Calculated properties

With r2SCAN+D3(BJ)-ATM, we obtain for Cu2 In1 Mg1 (10-10) [P6_3/mmc, No. 194] (11.3 Å thick film) a surface formation energy of 1.6 J/m^2. With HSE06, we obtain for Ga3 In3 N8 Sc2 [P3m1, No. 156] a calculated largest spacing between adjacent energy levels near the Fermi level of 1.643 eV and a calculated occupied-unoccupied gap of 1.643 eV. Calculations on V_Pd^{×} (next to 8 Pd and 4 Sc) in Mg1 Pd6 Sc1 [P4/mmm, No. 123] (supercell of 32 atoms) with HSE06 yield a DOS near EF (about ±0.4 eV) of 0.521 states/eV per atom. Calculations on Ag3 Au1 Pd4 Zn2 [Amm2, No. 38] with r2SCAN yield a calculated band gap of 0.0 eV. With optB88-vdW, we obtain for Sn_In in D019 Ti3In (sublattice concentration 1/6) a DOS near EF (about ±0.4 eV) of 1.254 states/eV per atom. With SevenNet-l3i5 (machine-learned potential), we obtain for Al3NiTe4Br4 [P1] (remark: doubtful: it includes the strain energy of another functional's geometry) a ΔE_mix vs. C2/m NiTeBr and C2/m AlTeBr of 65.69 meV/atom. Calculations on ordered Hf0.8Zr0.2Co (110) [P4/mmm, No. 123] (4.4 Å thick film) with r2SCAN yield a spin polarisation of the electronic states near the Fermi level of -20.77 %. With WC, we obtain for the (100) surface of MnZn2N3 [Cmc21] (9.4 Å film) (remark: not the ground state) an E_vac − EF of 4.0 eV. Calculations on Br1 Cl6 Cs2 Cu1 [I4/mmm, No. 139] with MN12-SX yield a calculated largest spacing between adjacent energy levels near the Fermi level of 1.837 eV and a calculated occupied-unoccupied gap of 1.429 eV. With mTASK, we obtain for potassium tribromide [P-1, No. 2] a calculated band gap of 2.2 eV. Calculations on Cd1 Ge1 K2 Se4 (100) [I-42m, No. 121] (4.0 Å thick film) with HSE06 yield an average distance from each atom to its closest neighbor of 2.671 Å, a distance between the top and bottom atomic planes of the slab of 2.467 Å and a minimum interatomic distance of 2.389 Å. With HSE12s, we obtain for C1 Sn1 Ti2 [C2/m, No. 12] a calculated band gap of 0.0 eV. Calculations on Sb substituting for Se (next to 3 Cr and 1 Mn) in AgCr4MnSe8 [I-4m2] (1 in 16) with PBEsol yield a DOS near EF (about ±0.4 eV) of 0.276 states/eV per atom, a spin polarisation of the electronic states near the Fermi level of 78.96 %, a total spin magnetic moment of the cell of 31 Bohr magnetons and a maximum local spin moment of 4.005 Bohr magnetons. With r2SCAN, we obtain for Au1 Ba1 Mg2 (11-20) [R3m, No. 160] (4.8 Å thick film) an E_vac − EF of 2.6 eV. Calculations on Ge_Sb in In1 Mg2 N4 Sb1 [Pmn2_1, No. 31] (sublattice concentration 1/4) with r2SCAN+D3(BJ) yield a total spin magnetic moment of the cell of 0.967 Bohr magnetons and a maximum local spin moment of 0.286 Bohr magnetons. With PBEsol, we obtain for Cd5 Hg4 S6 Te4 Zn1 [Cm, No. 8] a calculated band gap of 0.0 eV. With r2SCAN, we obtain for Sb_Sn in A15 niobium stannide (sublattice concentration 1/8) an a of 5.299 Å, an average distance from the dopant site to its 12 nearest neighbors of 2.951 Å and a volume change per atom of -0.165 %. Calculations on an ultrathin sheet of gallium(II) sulfide [C2/m, No. 12] (1-layer slab) with LDA yield a CBM depth below vacuum of 3.9 eV. Calculations on the (110) face of potassium hexabromoosmate(IV) [C2/m, No. 12] (5.9 Å thick film) with r2SCAN yield a net magnetic moment μ of 0.2 μB per atom. With LDA, we obtain for In1 Po1 Rb1 (110) [Cmcm, No. 63] (8.9 Å thick film) a calculated band gap of 0.6 eV. With HSE06, we obtain for SrZn4Ge3 [P4/mmm] a DOS near EF (about ±0.4 eV) of 0.173 states/eV per atom. With PBEsol, we obtain for Ge4 O1 Se7 [P1, No. 1] an electron effective mass of 0.56 m₀. With HSE06, we obtain for Ru4 Ti5 W1 (110) [P4/mmm, No. 123] (8.6 Å thick film) a calculated band gap of 0.0 eV. With optB88-vdW, we obtain for V_W^{×} (site 1 of 3) in C8 Si5 W3 [Pm, No. 6] (supercell of 64 atoms) (remark: doubtful: the result may owe much to the strain of another method's geometry) a DOS near EF (about ±0.4 eV) of 0.281 states/eV per atom.